Calculated properties

| formula | case | theory | mean atomic charge of Ca from Bader analysis [e] | mean atomic charge of Hf from Bader analysis [e] | mean atomic charge of Zr from Bader analysis [e] | mean atomic charge of O from Bader analysis [e] |
|---|---|---|---|---|---|---|
| non-polar orthorhombic (Pbcn) Hf0.75Zr0.25O2 with Ca on 3.12% of the cation sites and compensating vacancies on 1.56% of the O sites | stress-free, one quasi-random Hf23Zr8CaO63 cell | r2SCAN+rVV10 | 1.59 | 2.73 | 2.69 | -1.36 |